Task: estimate the DFT-r2SCAN result for the Hf-In compound Hf2In [P63/mmc].
Answer: calculated band gap 0.00 eV

Q: What does DFT-r2SCAN give for the Ta-Ni-In compound TaNi9In2 [P4/mmm]?
A: The mean Bader basin volume (Ta) is 12.4 Å³, the mean Bader basin volume (Ni) is 12.0 Å³ and the mean Bader basin volume (In) is 14.1 Å³.

Q: What does DFT-HSE06 give for Pb3SeS2 [C2/c]?
A: The calculated band gap is 0.77 eV.

Q: What does DFT-r2SCAN give for CeNi2Ge2 [I4/mmm]?
A: The width of hyperbolic range is 0.00 eV and the mean interband ε2 from 800 to 2500 nm is 34.